DFT (r2SCAN) gives CsH3P2O7·H2O (P-1) an O 2p orbital occupancy per atom of 5.0 and a VBM-referenced center of mass of the occupied O 2p partial DOS of -2.67 eV. DFT (r2SCAN) predicts that V5B2Sb (I4/mcm) has a Sb 5p orbital occupancy per atom of 3.6 and a mean energy of the filled antimony 5p states measured from the Fermi level of -4.47 eV. r2SCAN+rVV10 gives C7H2F4N2O (P21/c) a N 2p orbital occupancy per atom of 3.7, a VBM-referenced center of mass of the occupied N 2p partial DOS of -6.45 eV, a F 2p orbital occupancy per atom of 5.2 and a VBM-referenced center of mass of the occupied F 2p partial DOS of -6.32 eV. DFT (r2SCAN) predicts that the Sr-Pd-Al compound Sr2Pd9Al16 (Immm) has a Pd 4d orbital occupancy per atom of 9.3, a mean energy of the filled palladium 4d states measured from the Fermi level of -4.19 eV, an Al 3p orbital occupancy per atom of 2.2 and a mean energy of the filled aluminum 3p states measured from the Fermi level of -3.59 eV. DFT (r2SCAN) predicts that the Y-Ag-Zn compound YAg3Zn2 (P63/mmc) has an Y 4d orbital occupancy per atom of 2.5, a mean energy of the filled yttrium 4d states measured from the Fermi level of -2.12 eV, an Ag 4d orbital occupancy per atom of 9.8, a mean energy of the filled silver 4d states measured from the Fermi level of -5.11 eV, a Zn 3d orbital occupancy per atom of 10 and a mean energy of the filled zinc 3d states measured from the Fermi level of -7.53 eV. DFT (r2SCAN) predicts that NaHg2AcF8 (sodium mercury actinium fluoride) (P2/m) has a F 2p orbital occupancy per atom of 5.6 and a VBM-referenced center of mass of the occupied F 2p partial DOS of -1.95 eV. r2SCAN+U+rVV10 gives Ni3P4O14 (P-1) a Ni 3d orbital occupancy per atom of 8.1, a VBM-referenced center of mass of the occupied Ni 3d partial DOS of -2.61 eV, a P 3p orbital occupancy per atom of 1.1, a VBM-referenced center of mass of the occupied P 3p partial DOS of -5.60 eV, an O 2p orbital occupancy per atom of 5.0 and a VBM-referenced center of mass of the occupied O 2p partial DOS of -3.28 eV. r2SCAN+rVV10 gives La7AsBr12 (R-3) a La 5d orbital occupancy per atom of 1.9, a mean energy of the filled lanthanum 5d states measured from the Fermi level of -3.25 eV, a La 4f orbital occupancy per atom of 0.2, a mean energy of the filled lanthanum 4f states measured from the Fermi level of -3.12 eV, an As 4s orbital occupancy per atom of 1.3 and a mean energy of the filled arsenic 4s states measured from the Fermi level of -10.65 eV. DFT (r2SCAN) gives PdGaSn3 (C2/m) a Pd 4d orbital occupancy per atom of 9.3, a mean energy of the filled palladium 4d states measured from the Fermi level of -3.98 eV, a Ga 4s orbital occupancy per atom of 1.3, a mean energy of the filled gallium 4s states measured from the Fermi level of -5.99 eV, a Ga 4p orbital occupancy per atom of 1.9 and a mean energy of the filled gallium 4p states measured from the Fermi level of -4.15 eV. r2SCAN+U gives Ce6PaO12 (R-3) a Pa 5f orbital occupancy per atom of 1.5, a mean energy of the filled protactinium 5f states measured from the Fermi level of -3.98 eV, an O 2p orbital occupancy per atom of 4.7 and a mean energy of the filled oxygen 2p states measured from the Fermi level of -4.09 eV. DFT (r2SCAN) predicts that Sr2GaGe6 (C2/m) has a Ga 4s orbital occupancy per atom of 1.2, a mean energy of the filled gallium 4s states measured from the Fermi level of -6.87 eV, a Ga 4p orbital occupancy per atom of 2.2, a mean energy of the filled gallium 4p states measured from the Fermi level of -4.00 eV, a Ge 4s orbital occupancy per atom of 1.4 and a mean energy of the filled germanium 4s states measured from the Fermi level of -8.50 eV. DFT (r2SCAN) gives Pt4Ag3 (Cm) a Pt 5d orbital occupancy per atom of 9.1, a mean energy of the filled platinum 5d states measured from the Fermi level of -2.74 eV, an Ag 4d orbital occupancy per atom of 9.8 and a mean energy of the filled silver 4d states measured from the Fermi level of -4.40 eV. DFT (r2SCAN) gives Y2FeAlC (yttrium iron aluminum carbide) (P4/mmm) a C 2p orbital occupancy per atom of 3.4 and a mean energy of the filled carbon 2p states measured from the Fermi level of -2.98 eV. DFT (r2SCAN) predicts that TaFeSi2 (tantalum iron silicide) (Immm) has a Ta 5d orbital occupancy per atom of 4.3, a mean energy of the filled tantalum 5d states measured from the Fermi level of -3.31 eV, a Fe 3d orbital occupancy per atom of 7.1, a mean energy of the filled iron 3d states measured from the Fermi level of -2.24 eV, a Si 3p orbital occupancy per atom of 2.8 and a mean energy of the filled silicon 3p states measured from the Fermi level of -4.79 eV. DFT (r2SCAN) gives the Tb-Ni-In compound TbNiIn2 (Cmcm) an In 5p orbital occupancy per atom of 2.3 and a mean energy of the filled indium 5p states measured from the Fermi level of -2.83 eV. r2SCAN+U predicts that U(PO4)(OH) (Cmce) has a P 3p orbital occupancy per atom of 1.0, a VBM-referenced center of mass of the occupied P 3p partial DOS of -6.64 eV, an O 2p orbital occupancy per atom of 4.9 and a VBM-referenced center of mass of the occupied O 2p partial DOS of -4.25 eV. r2SCAN+U gives SrVAs2O8 (C2/m) an O 2p orbital occupancy per atom of 5.0 and a VBM-referenced center of mass of the occupied O 2p partial DOS of -3.12 eV. r2SCAN+rVV10 predicts that Na2YAcSe4 (sodium yttrium actinium selenide) (P2/m) has an Y 4d orbital occupancy per atom of 1.7, an Ac 6d orbital occupancy per atom of 1.9, an Ac 5f orbital occupancy per atom of 0.5, a VBM-referenced center of mass of the occupied Ac 5f partial DOS of -2.06 eV, a Se 4p orbital occupancy per atom of 4.8 and a VBM-referenced center of mass of the occupied Se 4p partial DOS of -1.33 eV. r2SCAN+rVV10 predicts that rock salt SrS has a S 3p orbital occupancy per atom of 5.5 and a VBM-referenced center of mass of the occupied S 3p partial DOS of -1.09 eV. DFT (r2SCAN) gives ErPt2Sn (P63/mmc) an Er 5d orbital occupancy per atom of 2.1, a mean energy of the filled erbium 5d states measured from the Fermi level of -2.96 eV, a Pt 5d orbital occupancy per atom of 9.0, a mean energy of the filled platinum 5d states measured from the Fermi level of -3.44 eV, a Sn 5s orbital occupancy per atom of 1.3 and a mean energy of the filled tin 5s states measured from the Fermi level of -8.25 eV. DFT (r2SCAN) gives Ba2ScAlO5 (barium scandium aluminum oxide) (Cm) an O 2p orbital occupancy per atom of 5.2 and a VBM-referenced center of mass of the occupied O 2p partial DOS of -1.92 eV. r2SCAN+U predicts that TlVW2O8 (thallium vanadium tungsten oxide) (P-3m1) has a W 5d orbital occupancy per atom of 3.1, a VBM-referenced center of mass of the occupied W 5d partial DOS of -5.34 eV, an O 2p orbital occupancy per atom of 4.8 and a VBM-referenced center of mass of the occupied O 2p partial DOS of -3.92 eV. DFT (r2SCAN) gives RbBi(SeO4)2 (R-3) a Rb 4p orbital occupancy per atom of 6.0, a VBM-referenced center of mass of the occupied Rb 4p partial DOS of -8.11 eV, a Bi 6s orbital occupancy per atom of 1.9, a VBM-referenced center of mass of the occupied Bi 6s partial DOS of -7.79 eV, a Bi 6p orbital occupancy per atom of 1.1 and a VBM-referenced center of mass of the occupied Bi 6p partial DOS of -4.38 eV. DFT (r2SCAN) gives MgCuGa2 (Cmcm) a Cu 3d orbital occupancy per atom of 9.7, a mean energy of the filled copper 3d states measured from the Fermi level of -3.98 eV, a Ga 4s orbital occupancy per atom of 1.2, a mean energy of the filled gallium 4s states measured from the Fermi level of -6.81 eV, a Ga 4p orbital occupancy per atom of 2.7 and a mean energy of the filled gallium 4p states measured from the Fermi level of -3.77 eV.